Simulation summary

Br-passivated 2×1 Si(100) surface with each dimer atom capped by a single Br, one impact of a neutral 25 eV Ar atom, incident along the normal, aimed at a point 0.1 Å from the highest atom, which is Br, on a line that passes 0.10 Å from Br 2.1 Å above the top and 0.70 Å from Si at the top, slab at 0 K, depths below the host's highest atom, negative above it / r2SCAN molecular dynamics (remark: one trajectory, not a mean) / depth of the incident particle at 48.8 fs: -4.20 Å
amorphous 1:3:2 indium-gallium-zinc oxide, Zn atom (bonded to 4 O; 2.67 Å from the defect) at interstitial H (charge +1; as a hydroxyl; nearest metals Zn at 2.4 Å, In at 2.4 Å, Zn at 2.5 Å, Zn at 2.7 Å and Zn at 2.7 Å) / DFT (r2SCAN) (remark: not checked against measurements; a learned potential made the glass; without the cell's charged background, about 0.2 eV higher per unit of positive charge; with the core hole its sign may differ) / initial-state Zn 1s core-level binding energy shift relative to the Zn average in the defect-free film: 0.03 eV / initial-state Zn 1s core-level binding energy shift relative to the same atom in the defect-free structure: 0.17 eV
pristine Mo(110), reaction Hf(NMe2)4 → C8H23HfN4* + H* (by C-H scission; Hf(NMe2)4 = tetrakis(dimethylamido)hafnium) at a full inhibitor layer of trimethoxy(propyl)silane (bound by Si(nPr)(OMe)3 → SiC5H13O2* + CH2O* + ½ H2; 2.0 per nm²), 1.54 nm² cell, gas at 10 Pa / transition-state theory on optB88-vdW//r2SCAN+rVV10 (remark: not checked against measurements; the inhibitors move aside, over an unknown barrier; with estimated vibrations) / Arrhenius activation energy for reaction from the adsorbed state (250 °C): 1.04 eV / log10 of the forward rate constant from the adsorbed state (s⁻¹) at 250 °C: -0.9 / log10(k_−1/s⁻¹) for the reverse step at 250 °C: 3.1 / log10 γ (γ = reaction probability per collision) at 250 °C: -11.6
polar orthorhombic (Pca2_1) HfO2, Si on 6.25% of cation sites, dopants filling adjacent cation planes in turn, planes normal to the polar phase's c axis, stress-free, Hf30Si2O64 cell / r2SCAN+rVV10 / mass density ρ: 10.092 g/cm^3 / effective frequency of the polar lattice vibrations: 303 cm⁻¹